Formula, Symmetry, System, observed, Functional, Remark, Result
ScCdInO4, R3m, -, -, SCAN0, -, calculated lowest direct bandgap 3.681 eV
Bi2Ga2AlSb5, R3m, constrained to the In2Ga2AlSb5 lattice, -, HISS+SOC, -, calculated band gap Eg 0.0 eV
AlGa3Se6, Cm, -, -, r2SCAN+SOC, -, volume per atom 28 Å3/atom
Ag2AlGaS4, I-4, -, -, PET-OMat-S (machine-learned potential), -, volume per atom 22 Å3/atom
IrCoCuAl, F-43m, -, -, HISS, -, elastic constant C44 116.6 GPa; maximum local spin moment 1.820 μ_B; Poisson's ratio (Hill) 0.329
In2Al4Se5S, Cm, -, -, rVV10, -, directionally averaged hole effective mass (harmonic mean) 0.728 m0; Hill shear modulus 14.15 GPa; Young's modulus (Voigt–Reuss–Hill average) 36.14 GPa; highest Gamma-point phonon wavenumber of the calculated cell 424.9 cm-1; enthalpy of mixing ΔH_mix from the C2/m end members InAl2S3 and InAl2Se3 -3.646 meV per atom; Poisson's ratio (Hill) 0.277
CdLa2PbO6, R3, -, -, MACE-MPA-0 (machine-learned potential), without LO-TO splitting, top zone-centre optical mode 529 cm-1
Fe3RuSi4, Im-3m, -, -, r2SCAN meta-GGA, "doubtful: the average over energy may be far from the value at the Fermi level itself, and can even change the other way", density of states within about 0.4 eV of the Fermi energy 0.317 states/eV per atom
AgLaO2, P63/mmc, -, -, r2SCAN meta-GGA, -, formation energy per atom -2.2 eV atom⁻¹
B4PAs2Sb, Pmm2, +0.5% (100) biaxial strain, -, r2SCAN meta-GGA, -, volume per atom 14 Å3/atom
SrCaHf2O6, Imm2, -, -, DFT-LDA, -, formation energy per atom -3.8 eV atom⁻¹
CuAl2-type CuIn2, I4/mcm, -, -, GGA-PBEsol, -, density of states within about 0.2 eV of the Fermi energy 0.382 states/eV per atom
Fr2KBiH2F4, I4/mmm, -, -, GGA-PBEsol, -, volume per atom 22 Å3/atom
YSc2Al3N6, P-3m1, -, -, rVV10, -, volume per atom 11 Å3/atom
AlGaN2, Pmc21, -, -, GGA-PBEsol, -, highest Gamma-point phonon wavenumber of the calculated cell 720.6 cm-1; enthalpy of mixing ΔH_mix from the P63mc end members AlN and GaN 3.789 meV per atom
rhombohedral sodium azide, -, -, -, SevenNet-0 (machine-learned potential), without LO-TO splitting, top zone-centre optical mode 2154 cm-1
AcCuSeO6, P312, -, -, SevenNet-l3i5+D3(BJ) (machine-learned potential), -, lowest optical-branch frequency at the BZ center (negative for an imaginary mode) 84.25 cm-1
cobalt distannide (CoSn2), I4/mcm, -, "a = 6.361, c = 5.45 Å (tetragonal)", GGA-PBEsol, -, lattice parameter a 6.278 Å; lattice parameter c 5.399 Å; crystal density 9.249 g/cm3; average nearest-neighbor distance 2.701 Å
Ga5C3N, P63mc, -, -, r2SCAN meta-GGA, -, electron effective mass m* 0.16 m0
Si5C3Ge2, I-4m2, -1.6% biaxial strain in the (001) plane, -, r2SCAN meta-GGA, -, volume per atom 14 Å3/atom
Sc2Al2GeO8, C2/m, -, -, r2SCAN meta-GGA, -, mean electronic dielectric constant ε∞ 3.673; static refractive index n(0) averaged over directions 1.917
lithium iodide (LiI), P-3m1, -, LiI (Fm-3m): band gap 6.0 eV, DFT-LDA, -, calculated band gap Eg 3.9 eV
B3 aluminum antimonide, -, shear strain of +2.25% between the [110] and [001] directions, -, r2SCAN meta-GGA, -, ΔE vs. the undeformed cell 1.922 meV per atom; τ 0.929 GPa
GeSiC2, P-4m2, +2% (001) biaxial strain, -, PBEsol on HSE06 bands+SOC, doubtful, directionally averaged electron mobility in the plane of the applied strain at T = 300 K 748.8 cm²/Vs; orientation-averaged mobility of holes at 300 K 202.1 cm²/Vs; average hole drift mobility in the plane of strain at 300 K 201.6 cm²/Vs; mobility of holes along the normal to the strained plane at T = 300 K 203.1 cm²/Vs